First-principles data

α-Si₃N₄, bromine at the nitrogen position, Wyckoff 6c, CN = 3 (Si), d_avg = 1.73 Å, μ_i = μ_i(elemental phase) by HSE06 hybrid DFT (remark: not checked against measurements) -> energy of defect formation with the Fermi level at the gap centre 7.61 eV, q minimizing the formation energy E_f(q) at E_F = E_g/2 above the VBM 0.00 e, formation energy at the VBM for charge state +2 1.65 eV, formation energy at the VBM for charge state 0 7.61 eV, formation energy at the VBM for charge state -1 11.28 eV, formation energy at the VBM for charge state -2 15.10 eV
β-phase ZrF₄(100) with a single added ZrF₄ unit, reaction Zr(PMe3)* + PMe3(g) → Zr(PMe3)2* at the added Zr atom (originally bonded to 6 F), lateral cell area of 1.54 nm² by HSE06-D3(BJ)//r2SCAN+rVV10 (remark: not checked against measurements; a state may be metastable) -> reaction energy of the ligand's uptake -1.24 eV
InGaZnO₄ (amorphous, low density, 4.75 g/cm³), In atom (bonded to 5 O; 2.75 Å from the defect) at an O vacancy (charge +2; the missing O was bonded to 3 In; nearest metals In at 2.3 Å, In at 2.5 Å, In at 2.7 Å, Ga at 3.2 Å and Ga at 3.6 Å) by r2SCAN meta-GGA (remark: such values missed their lab check, which had only other elements; a learned potential made the glass) -> ¹¹⁵In quadrupole coupling C_Q (eQV_zz/h) 296 MHz, quadrupole asymmetry parameter η 0.34
4H-SiC (P63mc), interstitial Ni, 4H polytype, neutral, 1e20 defects/cm³ by HSE06 (partly with r2SCAN force constants) + T-matrix and Boltzmann transport (remark: the same calculation in r2SCAN missed its lab check; from a small supercell, whose images affect the defect strongly) -> κ_L (⊥ c, 300 K) 217 W/mK, κ_ph(300 K) along c 184 W/mK
single Ru adatom on Ta(110) with In in a quarter of its top layer by transition-state theory on r2SCAN+rVV10 (remark: not checked against measurements; the added element's arrangement is assumed) -> site-to-site jump frequency per path along the easiest direction at 25 °C 3e-20 s⁻¹, site-to-site jump frequency per path along the easiest direction at 100 °C 8e-14 s⁻¹, site-to-site jump frequency per path along the easiest direction at 250 °C 1.7e-06 s⁻¹, site-to-site jump frequency per path along the easiest direction at 400 °C 0.020 s⁻¹
all-amorphous HfO₂-on-SiO₂ stack, O atom (bonded to 3 Hf at 2.02 to 2.11 Å; 2.3 Å from the defect's centre; 1.2 Å into the amorphous HfO2 from the interface) at interstitial H (charge -1; 3.0 Å into the amorphous HfO2 from the interface) in a stack by HSE06 ΔSCF (remark: atoms' shifts narrowly missed their lab check; one small model of the interface) -> ΔBE (O 1s, same atom, with defect minus without) -0.62 eV
Y substituting for Zr paired with an O vacancy at the 180° domain wall on (100) in polar orthorhombic (Pca2₁) ZrO₂, tetragonal order retained and polar layers in registry across the DW, defect charge +1, sites (0, 0, 0) and (0.25, -0.25, 0.25) of the nonpolar reference cell, O site coordination 3, 1 pair/51 Å² of DW, DW propagation by intra-tetrahedral O displacement by LDA on r2SCAN+rVV10 geometries (remark: not checked against measurements; depends on the cell's width) -> ΔE‡ for motion of the undefected domain wall, same area of wall 0.186 eV
gas-phase dissociative ionization e⁻ + SnMe(OH) → Sn(OH)⁺ + CH3 + 2 e⁻ by PBE0-D3(BJ)//ωB97X-D3(BJ) (remark: not checked against measurements) -> thermochemical threshold E_th(0 K) 9.15 eV
the aqueous conversion of [WOF3(H2O)2] (distorted octahedral, doublet) to [WOF3(H2O)] (square pyramidal, doublet), balanced by liquid water by r2SCAN-D4/SMD//B3LYP-D4 with no outer waters (remark: not checked against measurements) -> standard Gibbs free energy change at 25 °C 18.8 kJ/mol
hydroxylated monoclinic HfO₂(1̄11) (2.3 terminal + 2.3 bridging OH nm⁻²) after adsorbing 1.5 HF nm⁻², lateral cell area of 1.31 nm² by r2SCAN+rVV10 -> mean QTAIM (Bader) atomic charge in the starting surface, surface O subsequently bonded to 1 added H -1.25 e, avg. Bader partial charge, surface O carrying 1 added H, after modification -1.27 e
outward diffusion of O at the Al-terminated θ-CuAl2(001) surface, the most weakly bound atom of an adsorbed layer of 5.5 O atoms/nm² (4 per cell), with the others left on the surface, from its most stable site up to 2.15 Å deep to that on the surface by RPBE + harmonic transition-state theory on rescaled rev-vdW-DF2 geometries and vibrations (remark: not checked against measurements) -> log10 k (k in s⁻¹) at 200 °C 4.0, log10 k (k in s⁻¹) at 300 °C 5.6, log10 k (k in s⁻¹) at 400 °C 6.7
dipolar dissociation (DD) channel e⁻ + ZnFI → F⁻ + [ZnI]⁺ + e⁻ (gas phase) by PBE0-D3(BJ)//ωB97X-D3(BJ) (remark: not checked against measurements) -> thermochemical threshold E_th(0 K) 10.05 eV
p(2×2)-O/Ir(111) (0.25 ML, fcc hollow), reacted ZnEt2 (split into C2H5Zn (on Ir) and C2H5 (on Ir)), surface coverage 0.98 nm⁻² by r2SCAN on r2SCAN+rVV10 geometries (remark: other products may be lower) -> work function (WF) of the surface with the adsorbed species 5.26 eV
LaNiSi2 (Cmcm), r2SCAN structure, axes c < a < b by LAK + Boltzmann transport with a constant mean free path (remark: the same calculation in r2SCAN missed its lab check; so anisotropic that a polycrystal's value can lie far from the mean) -> weak-field ordinary Hall coefficient at 295 K with the magnetic field along the a axis 3.44 ×10⁻¹⁰ m³/C, low-field Hall coefficient R_0 for H ∥ b at T = 295 K 0.482 ×10⁻¹⁰ m³/C, weak-field ordinary Hall constant at 295 K for a c-axis field (positive if hole-like) 1.77 ×10⁻¹⁰ m³/C, low-field ordinary Hall constant at 295 K, averaged over field directions (positive if hole-like) 1.90 ×10⁻¹⁰ m³/C
the gas-phase dissociative electron attachment e⁻ + PH2F → PHF + H⁻ by B2GP-PLYP-D3(BJ)//ωB97X-D3(BJ) (remark: not checked against measurements) -> thermochemical threshold E_th(0 K) 2.71 eV
CH₃Cl* on Si-terminated NiSi₂(111) by optB88-vdW//rev-vdW-DF2 (remark: the same calculation in rev-vdW-DF2 missed its lab check) -> E_ads (negative if bound) -0.31 eV, E_form (ref. CH₄(g), HCl(g), H₂(g)) 0.52 eV
Ru(0001)/w-Al₀.₆₇Sc₀.₃₃N(0001)/Ru(0001) junction in short circuit, ordered-alloy slab of 8 cation planes, minority cations forming zigzag chains, hcp Ru strained to be commensurate with the slab, abrupt single-domain approximation by RPBE on r2SCAN+rVV10 geometries (remark: not checked against measurements) -> normal component of the electric field within the film (negative if directed against the polarisation) 1.7 MV/cm
a-InGaZnO (In:Ga:Zn = 2:2:1), In atom (bonded to 5 O at 2.06 to 2.18 Å), defect-free, melt-quenched sample 1 by LAK on r2SCAN geometries (remark: such values missed their lab check, which had only other elements; a learned potential made the glass) -> ¹¹⁵In quadrupole coupling C_Q (eQV_zz/h) 158 MHz
EtSH adsorbed on Si0.5Ge0.5(100)-(2×1), with one Cl on each dimer atom, coverage 0.82 per nm², intact by HSE06-D3//r2SCAN+rVV10 (remark: not checked against measurements; one random arrangement of the alloy) -> adsorption energy E_ads (negative = exothermic) -0.27 eV
a-InGaZnO (In:Ga:Zn = 4:2:3), O atom (bonded to 1 In, 1 Ga and 2 Zn at 1.91 to 2.25 Å), defect-free, melt-quenched sample 6 by r2SCAN with semicore states (remark: such values missed their lab check; a learned potential made the glass) -> NQCC C_Q for ¹⁷O -2.62 MHz
amorphous WO₃ with 4.1 OH/nm² (model of the native oxide on W), full inhibitor layer of aniline (bound by aniline + OH* → C6H6N* + H2O), inhibitor coverage 2.7 nm⁻² (molecules), 1.46 nm² cell by HSE06-D3(BJ)//r2SCAN+rVV10 (remark: r2SCAN+rVV10 missed its lab check on layers' densities and losses; one patch of a glass that a learned potential made; this layer may not form) -> average reaction energy per molecule -0.10 eV, reaction energy for re-adsorption of the most weakly bound molecule 0.02 eV
ZnMe2 adsorbed on bare W(110), molecular adsorption, coverage 0.88 nm⁻² by rev-vdW-DF2 (remark: at best metastable, as a reacted form is lower in r2SCAN+rVV10) -> shortest bond from adsorbate Zn to surface W 2.60 Å
gas-phase reaction [BaEt2]2 → 2 BaEt2 by PBE0-D3(BJ) (remark: not checked against measurements) -> dissociation enthalpy (T = 298 K) 196.6 kJ/mol, ΔrS(298 K, 1 bar) 211 J/(mol K)
HfV₂H₄ (I4₁/a, tetragonal), relaxed using the r2SCAN functional by LAK + Boltzmann transport with a constant mean free path (remark: not checked against measurements) -> Δρ_⊥/ρ_0 (orbital, averaged over three axes, Bλ = 100 T·nm) 1.4 %, Δρ_⊥/ρ_0 (orbital, averaged over three axes, Bλ = 1000 T·nm) 40 %, longitudinal orbital magnetoresistance Δρ/ρ at Bℓ = 100 T nm, averaged over three axes 0.91 %, longitudinal orbital magnetoresistance Δρ/ρ at Bℓ = 1000 T nm, averaged over three axes 18 %
surface reaction SiHCl* → SiH* + Cl* on the Si-terminated MnP-type RhSi(011) surface (axes b < a < c) by rev-vdW-DF2 (remark: not checked against measurements) -> surface reaction energy ΔE, each adsorbate in its own cell -0.04 eV
gaseous Mg(O2CH)⁻, anion of: (formato)magnesium by ωB97M-V//ωB97X-D3(BJ) -> lowest-energy spin multiplicity 1
gaseous Co(Me-amd)2, Me-amd: N,N'-dimethylacetamidinate by ωB97M-V//PBE0-D3(BJ) (remark: a ground state's spin is unsure) -> ground-state 2S+1 4
Be/Si co-substituted wurtzite GaN with cation-site fractions of 12.5% Be and 12.5% Si, cell and ions relaxed to zero stress, single Ga₃₆Be₆Si₆N₄₈ SQS cell by r2SCAN+rVV10 -> crystal volume per cation-sublattice site 21.11 Å^3, axial ratio 1.629, average internal parameter u 0.3775
t-phase Hf₀.₅Zr₀.₅O₂ (P42/nmc) with 6.25% Al (cation-site basis) and 1.56% compensating O vacancies (O-site basis), +3% biaxial strain relative to the polar phase's (111) plane, lowest-energy orientation for this phase, one Hf₁₅Zr₁₅Al₂O₆₃ SQS cell by GGA-PBEsol (remark: not checked against measurements; the tetragonal cell is distorted, and is tetragonal only on average) -> shortest pseudocubic lattice parameter 5.085 Å, pseudocubic lattice parameter b_pc, with a_pc ≤ b_pc ≤ c_pc 5.096 Å, longest pseudocubic lattice constant 5.219 Å
a-In-Zn-O (cation ratio In:Zn = 5:1), In atom (bonded to 6 O; to 5 O without the defect; 2.65 Å from the defect) at interstitial H (charge +1; as a hydroxyl; nearest metals In at 2.5 Å, In at 2.6 Å, In at 2.7 Å, In at 2.9 Å and In at 3.0 Å) by LAK on r2SCAN geometries (remark: such values missed their lab check, which had only other elements; a learned potential made the glass) -> ¹¹⁵In quadrupole coupling C_Q (eQV_zz/h) 170 MHz
wurtzite GaN with a gallium vacancy at a 180° domain wall on the (213̄0) plane, IDB* with kinks 2.5 u.c. apart, migration step = shift of the existing kinks, q = -3, A_wall = 87 Å² per defect by LDA on r2SCAN+rVV10 geometries (remark: not checked against measurements; uncorrected for its images' field, which can attract the wall) -> defect binding energy at the domain wall, where positive values favor binding 0.608 eV, absolute domain-to-domain energy difference of the defect 0.000 eV
V_O near the a-HfO₂/1L-MoS₂ interface, 1.1 Å into the amorphous HfO2 from interface 1, total charge +2, reaction: H in the O vacancy + H on a nearby anion → the vacancy + H2 by HISS + transition-state theory with a kT/h prefactor (remark: one path at one site in one model; may include a change elsewhere in the stack; not checked against measurements) -> log10 of the backward rate constant in s⁻¹, including ZPE correction, at 125 °C -2.3, log10 of the backward rate constant in s⁻¹, including ZPE correction, at 400 °C 4.1